At the HSE06+D3 level, a 2D form of γ-H$_4$NBr [P4/nmm] (2-layer slab) shows an out-of-plane distance between the outermost atoms of 7.563 Å and a mean interlayer distance of 4.212 Å.